{"formula": "M-type LuTaO4", "sg": "C2/c", "xc": "SOGGA11", "remark": "doubtful", "electron effective mass m* [m0]": 1.64}
{"formula": "Y3InN2", "sg": "P63/mmc, #194", "xc": "PBEsol", "volume [A^3/atom]": 18.4}
{"formula": "ZrNb9", "sg": "P4/mmm, #123", "xc": "SevenNet-l3i5 (machine-learned potential)", "enthalpy of formation [eV per atom]": 0.03}
{"formula": "Ga4AlAs3Sb2", "sg": "Imm2", "case": "+1.5% biaxial strain in the (100) plane, other dimensions held", "xc": "HSE06", "theoretical smallest direct gap [eV]": 0.740, "elastic strain energy [meV per atom]": 5.384, "mean in-plane stress σ_∥ (positive = tensile) [GPa]": 2.399}
{"formula": "CsNa4Cl5", "sg": "Immm", "xc": "r2SCAN", "theoretical smallest direct gap [eV]": 5.373}
{"formula": "MnFeGe2", "sg": "P4/mmm, #123", "xc": "PET-OMat-S (machine-learned potential)", "bulk modulus [GPa]": 177}
{"formula": "Sc3Ag3VTe8", "sg": "R-3m", "xc": "HSE06", "net magnetization [μ_B/atom]": 0.12}
{"formula": "Ag3BiSe4", "sg": "Amm2", "xc": "SOGGA", "average DOS within approximately ±0.4 eV of the Fermi level [states/eV per atom]": 0.559}
{"formula": "La4Zr3ScBi2Sb2", "sg": "C2", "xc": "r2SCAN", "lattice parameter a [angstrom]": 6.343, "unit-cell edge length b [angstrom]": 17.35, "lattice parameter c [angstrom]": 6.342, "density [g cm⁻³]": 7.309, "mean nearest-neighbor separation [angstrom]": 3.152, "angle β between the conventional lattice vectors a and c [deg]": 90.16}
{"formula": "Sr3MnFeO7", "sg": "Cmmm, #65", "xc": "PBEsol", "average DOS within approximately ±0.4 eV of the Fermi level [states/eV per atom]": 0.282, "spin polarisation of the electronic states near the Fermi level [%]": 10.02, "arithmetic mean of the Voigt and Reuss shear moduli [GPa]": 81.55, "Young's modulus (Voigt–Reuss–Hill average) [GPa]": 205.7, "largest atomic spin magnetic moment [μB]": 2.741, "energy difference ΔE with respect to the I4mm ordered configuration [meV per atom]": 5.769}
{"formula": "CaPdAl4", "sg": "Cmcm, #63", "xc": "PBEsol", "enthalpy of formation [eV per atom]": -0.50}
{"formula": "Zr3Ta2AlC2", "sg": "P3m1, #156", "xc": "PBEsol", "enthalpy of formation [eV per atom]": -0.51}